compound & space group & theory & computed bandgap [eV] \\
\hline
Ca2SeS & Pmmn & evGW0 & 4.7 \\
TiLi₅P₃ & Imm2 & HSE06 & 1.9 \\
La2MgAl2O7 & P-421m & HSE06 & 5.9 \\
FeMg₂BiO₆ & R3 & HSE06 & 2.8 \\
CaGaAlO4 & Imma & HSE06 & 5.0 \\
CaBi4O9 & P2/c & r²SCAN+rVV10 & 1.4 \\
CaBa₃H₂S₃ & P4/mmm & HSE06 & 3.2 \\
Cd₈CuAg₁₅Ge₈OSe₃₁ & P1 & HSEsol & 0.8 \\